Simulation summary

With r2SCAN, we obtain for ordered Ba0.5Ca0.5Au (space group P4/mmm) a closest Au–Au contact distance of 3.10 Å, a shortest Ca–Au distance of 3.12 Å and a shortest Ba–Au distance of 3.49 Å.

With r2SCAN+U, we obtain for Rb2BaPuF8 (space group I-4m2) a shortest Pu–F distance of 2.28 Å, a shortest Ba–F distance of 2.69 Å and a shortest Rb–F distance of 2.78 Å.

Calculations on BaAg2Sb2 (space group P4/nmm) with r2SCAN+rVV10 yield a shortest Ag–Sb distance of 2.72 Å and a shortest Ba–Sb distance of 3.64 Å.

Calculations on orthorhombic Cr2Mo3O12 with r2SCAN+U yield a shortest Mo–O distance of 1.76 Å and a shortest Cr–O distance of 1.95 Å.

Calculations on LiCrP2Se6 (space group C2) with r2SCAN+rVV10 yield a closest P–P contact distance of 2.19 Å, a shortest P–Se distance of 2.20 Å, a shortest Cr–Se distance of 2.56 Å and a shortest Li–Se distance of 2.73 Å.

Calculations on Y2Ir3CuGa4 (space group P-4m2) with r2SCAN yield a shortest Cu–Ga distance of 2.47 Å, a shortest Ir–Ga distance of 2.47 Å and a shortest Y–Ir distance of 3.07 Å.

With r2SCAN+U, we obtain for TiF3 (space group C2/c) a shortest Ti–F distance of 1.93 Å.

With r2SCAN, we obtain for Mg3CrHf2N6 (space group C2/m) a shortest Cr–N distance of 2.10 Å, a shortest Hf–N distance of 2.13 Å and a shortest Mg–N distance of 2.16 Å.

With r2SCAN, we obtain for Fr3ThF7 (space group Cm) a shortest Th–F distance of 2.28 Å and a shortest Fr–F distance of 3.00 Å.

With r2SCAN, we obtain for YSc2Hf (space group R3m) a shortest Sc–Hf distance of 3.14 Å and a closest Y–Y contact distance of 3.34 Å.

With r2SCAN+U, we obtain for Ba3LaMn2O8 (space group Amm2) a shortest Mn–O distance of 1.90 Å, a shortest La–O distance of 2.52 Å and a shortest Ba–O distance of 2.61 Å.

With r2SCAN+U, we obtain for TlCdMoF7 (space group Cmcm) a shortest Mo–F distance of 1.98 Å, a shortest Cd–F distance of 2.22 Å and a shortest Tl–F distance of 2.93 Å.

With r2SCAN+rVV10, we obtain for CuAu2InTe4 (space group I-42m) a shortest Cu–Te distance of 2.53 Å, a shortest Au–Te distance of 2.69 Å and a shortest In–Te distance of 2.81 Å.

With r2SCAN, we obtain for ZrTi4Co5 (space group P4/mmm) a shortest Ti–Co distance of 2.56 Å and a shortest Zr–Co distance of 2.77 Å.

With r2SCAN+U, we obtain for Y2MgMnO6 (space group C2/m) a shortest Mn–O distance of 1.88 Å, a shortest Mg–O distance of 2.00 Å and a shortest Y–O distance of 2.22 Å.

Calculations on Mg2GaAl2 (space group Cmmm) with r2SCAN yield a closest Al–Al contact distance of 2.66 Å, a shortest Ga–Al distance of 2.75 Å and a shortest Mg–Al distance of 2.96 Å.